DFT results

According to RPBE//r²SCAN+rVV10, the etch step *ReCl3 + *Cl → ReCl4(g) (the Re is an adatom, and takes Cl from the terrace) on Re(0001) with 3.8 Cl per nm² on its terrace (1.05 nm² cell) (remark: not checked against measurements; the open-shell product is less sure; the path was followed in a higher electronic state) has a desorption energy of the gaseous product of 2.91 eV.